When a Zr–Y defect pair (ZrHf–YHf) in monoclinic hafnia (charge +1, spin 1, about C1 symmetry, nucleus: Y with 7 O at 2.16 to 2.37 Å, part of the defect, 2.37 Å from the atom with the most spin) is calculated with r2SCAN on HSE06 geometries, the Voronoi atomic spin population ρ is -0.006 electrons.
We ran HSE06 on a S–Bi defect pair (SGe–BiGe) in diamond-cubic germanium (at the measured lattice, charge 0, spin 1/2, about Cs symmetry, nucleus: Ge with 4 Ge at 2.45 Å, 6.22 Å from the atom with the most spin) (remark: this charge is never the stable one; sensitive to the k-mesh) and found that its Voronoi atomic spin population ρ is 0.007 electrons, its N_s↑ − N_s↓ in the atom's PAW sphere is 0.002 electrons and its p-orbital spin population in the atom's PAW sphere is 0.003 electrons.
We ran r2SCAN on HSE06 geometries on Cr incorporated on the Hf sublattice (CrHf) in ordered Hf0.5Zr0.5O2 (Pc) (polar orthorhombic phase, Hf and Zr in alternate (001) planes, charge 0, spin 1, about C1 symmetry, nucleus: Hf with 7 O at 2.03 to 2.40 Å, 3.48 Å from the atom with the most spin) and found that its Voronoi atomic spin population ρ is 0.001 electrons.
We ran PBEsol on HSE06 geometries on a Ga–Ga defect pair (GaSi–GaSi) in zinc-blende Si0.5Ge0.5 (F-43m) (an ordered alloy, charge -1, spin 1/2, about C2v symmetry, nucleus: Si with 4 Ge at 2.37 to 2.41 Å, 2.37 Å from the atom with the most spin, mean of 2 alike) (remark: the cell is far too small for this state) and found that its Voronoi atomic spin population ρ is 0.007 electrons.
We ran r2SCAN on HSE06 geometries on Ga on the P site (GaP) in zinc-blende gallium phosphide (F-43m) (charge -1, spin 1/2, about Cs symmetry, nucleus: Ga with 4 P at 2.36 Å, 6.01 Å from the atom with the most spin, mean of 2 alike) and found that its Voronoi atomic spin population ρ is 0.017 electrons.
We ran PBEsol on HSE06 geometries on a B–B defect pair (BSi–BSi) in sinoite (disilicon dinitride oxide) (charge -1, spin 1/2, about C1 symmetry, nucleus: Si with 1 O at 1.62 Å and 3 N at 1.71 to 1.79 Å, 1.79 Å from the atom with the most spin) and found that its Voronoi atomic spin population ρ is 0.006 electrons.
We ran PBEsol on HSE06 geometries on Ag on Zn's site next to a vacancy of Zn in wurtzite ZnO (P63mc) (charge +1, spin 1, about C1 symmetry, nucleus: Ag with 4 O at 1.89 to 2.25 Å, part of the defect, 4.67 Å from the atom with the most spin) (remark: the ground state is unsure) and found that its Voronoi atomic spin population ρ is -0.002 electrons.
We ran DD-PBE0 on HSE06 geometries on Al on Zr's site next to Cl on O's site in monoclinic ZrO2 (P21/c) (charge -1, spin 1/2, on the O site with 3 Zr at a mean 2.09 Å, about C1 symmetry, nucleus: Al with 5 O at 1.82 to 2.03 Å and 1 Cl at 2.33 Å, part of the defect, 4.64 Å from the atom with the most spin) and found that its Voronoi atomic spin population ρ is 0.000 electrons.
When In on P's site in zinc-blende InP (F-43m) (charge +3, spin 1/2, about Cs symmetry, nucleus: In with 4 P at 2.54 to 2.57 Å, 6.52 Å from the atom with the most spin, mean of 2 alike) is calculated with DD-PBE0 on HSE06 geometries (remark: this charge is never the stable one), the Voronoi atomic spin population ρ is 0.008 electrons.
We ran HSE06 on a vacancy–Y defect pair (VAl–YAl) in alpha-aluminum oxide (R-3c) (charge 0, spin 1/2, about C1 symmetry, nucleus: Y with 7 O at 2.09 to 2.83 Å, part of the defect, 7.11 Å from the atom with the most spin) (remark: a lower, rearranged state exists) and found that its Voronoi atomic spin population ρ is 0.000 electrons.
We ran r2SCAN on HSE06 geometries on As on Si's site next to Cl on C's site in 4H-SiC (P63mc) (4H polytype, charge +1, spin 1/2, on the hexagonal site of C and the hexagonal site of Si, about Cs symmetry, nucleus: Si with 4 C at 1.88 to 1.90 Å, 2.65 Å from the atom with the most spin, mean of 2 alike) and found that its Voronoi atomic spin population ρ is 0.050 electrons.
When a Zn–Se defect pair (ZnSi–SeSi) in diamond cubic silicon (Fd-3m) (charge +1, spin 1/2, about Cs symmetry, nucleus: Si with 4 Si at 2.36 to 2.37 Å, 3.82 Å from the atom with the most spin, mean of 2 alike) is calculated with DD-PBE0 on HSE06 geometries (remark: probably depends on the cell's size), the Voronoi atomic spin population ρ is 0.026 electrons.
We ran PBEsol on HSE06 geometries on a vacancy–Hf defect pair (VO–HfLa) in A-type lanthana (charge -3, spin 1, on the O site with 4 La at a mean 2.39 Å, about Cs symmetry, nucleus: La with 6 O at 2.40 to 3.03 Å, 3.69 Å from the atom with the most spin, mean of 2 alike) (remark: the ground state is unsure) and found that its Voronoi atomic spin population ρ is 0.294 electrons.
We ran DD-PBE0 on HSE06 geometries on a P–Al defect pair (PSi–AlSi) in hafnon (hafnium silicate) (charge +1, spin 1/2, about Cs symmetry, nucleus: Hf with 8 O at 2.06 to 2.29 Å, 2.2 Å from the atom with the most spin) and found that its Voronoi atomic spin population ρ is -0.009 electrons.
When Si on As's site next to a vacancy of Ga in zinc-blende GaAs (F-43m) (charge -1, spin 1/2, about Cs symmetry, nucleus: Ga with 4 As at 2.45 to 2.47 Å, 2.46 Å from the atom with the most spin) is calculated with HSE06 (remark: this charge is never the stable one), the Voronoi atomic spin population ρ is 0.012 electrons, the N_s↑ − N_s↓ in the atom's PAW sphere is -0.003 electrons and the atomic d spin population ρ_d (PAW sphere) is 0.008 electrons.
When Hg on Si's site in α-quartz SiO2 (P3221) (charge +1, spin 3/2, about C1 symmetry, nucleus: Si with 4 O at 1.60 to 1.67 Å, 1.67 Å from the atom with the most spin) is calculated with DD-PBE0 on HSE06 geometries (remark: a lower, rearranged state exists; the ground state is unsure), the Voronoi atomic spin population ρ is -0.001 electrons.
When a vacancy–Ti defect pair (VMg–TiMg) in B1 magnesium oxide (charge +2, spin 1, about C2v symmetry, nucleus: Ti with 6 O at 1.88 to 2.10 Å, part of the defect, 4.58 Å from the atom with the most spin) is calculated with DD-PBE0 on HSE06 geometries (remark: HSE06, which gave the structure, may spread the hole too far), the Voronoi atomic spin population ρ is -0.001 electrons.
We ran r2SCAN on HSE06 geometries on a substitutional In dopant (InC) in diamond (carbon) (charge 0, spin 1/2, about C3v symmetry, nucleus: C with 4 C at 1.52 to 1.54 Å, 3.66 Å from the atom with the most spin, mean of 3 alike) and found that its Voronoi atomic spin population ρ is 0.011 electrons.
We ran HSE06 on Fe incorporated on the Ge sublattice (FeGe) in tetragonal germania (charge -1, spin 5/2, about D2h symmetry, nucleus: Fe with 6 O at 1.96 to 1.99 Å, part of the defect and with the most spin) and found that its Voronoi atomic spin population ρ is 4.308 electrons, its N_s↑ − N_s↓ in the atom's PAW sphere is 0.013 electrons, its p-orbital spin population in the atom's PAW sphere is 0.017 electrons and its atomic d spin population ρ_d (PAW sphere) is 4.249 electrons.
When Fe incorporated on the Y sublattice (FeY) in cubic yttria (charge -2, spin 3/2, on the Y site with 6 O at a mean 2.28 Å, about C1 symmetry, nucleus: Y with 6 O at 2.23 to 2.35 Å, 3.27 Å from the atom with the most spin) is calculated with DD-PBE0 on HSE06 geometries, the Voronoi atomic spin population ρ is -0.063 electrons.